Crystal	Theory	Remark	ΔH_298K for the reaction [eV]
conversion of one Mo(PF3)6(g) with 18 CH3CH2OH(g) to Mo(s), releasing 18 CH3CHO(g), 6 PH3(g) and 18 HF(g)	ωB97M-V with measured sublimation enthalpies	this method missed its lab check	24.86
reaction Ir(CH2CHCHCH2)Cp(g) + 5/4 NH3(g) → Ir(s) + 3/4 CpH(g) + CH2CHCHCH2(g) + 5/4 HCN(g) + 3/2 H2(g)	ωB97M-V with measured sublimation enthalpies	this method missed its lab check	1.87
the reaction RuH2(PF3)4(g) + 2 O2(g) → Ru(s) + 4 POF3(g) + H2(g)	CCSD(T) with measured sublimation enthalpies	-	-10.23
the reaction Ni(CH2CHCH2)2(g) + 6 SiH2I2(g) → NiSi2(s) + 4 SiHI3(g) + 2 CH3CHCH2(g) + 3 H2(g)	ωB97M(2) with measured sublimation enthalpies and rev-vdW-DF2's formation energy of the solid	the same calculation in ωB97M-V missed its lab check	-1.93
reaction Ti(CH3)2Cp2(g) + 7/2 [AlCl3]2(g) + 17/2 H2(g) → Al3Ti(s) + 2 AlCp(g) + 2 Al(CH3)Cl2(g) + 17 HCl(g)	ωB97M-V with measured sublimation enthalpies and rev-vdW-DF2's formation energy of the solid	this method missed its lab check	22.95
the reaction Rh(CH2CHCH2)3(g) + 29/3 O2(g) → Rh(s) + 9 CO2(g) + 37/6 H2(g) + 4/3 H2O(g)	ωB97M-V with measured sublimation enthalpies	this method missed its lab check	-41.99
reaction MoF6(g) + 7/2 SiH3N(CH3)2(g) → MoSi2(s) + 3/2 SiF4(g) + 7/2 CH3NCH2(g) + 7 H2(g)	ωB97M(2) with measured sublimation enthalpies and rev-vdW-DF2's formation energy of the solid	the same calculation in ωB97M-V missed its lab check	-5.05
reaction 2 Ni(PF3)4(g) + 1/2 Si2Cl6(g) + 3/2 H2(g) → Ni2Si(s) + 8 PF3(g) + 3 HCl(g)	ωB97M-V with measured sublimation enthalpies and rev-vdW-DF2's formation energy of the solid	this method missed its lab check	2.58